HISS run on monoclinic HfO2 (P21/c), N on O's site next to a vacancy of O, on the O site with 4 Hf neighbours at a mean 2.20 Å and the O site with 3 Hf neighbours at a mean 2.08 Å, net spin 0 μB at charge +1 and 1 μB at charge 0 (remark: this method missed its lab check) finished: (+/0) CTL above the VBM = 4.68 eV, (+/0) CTL below the CBM = 1.90 eV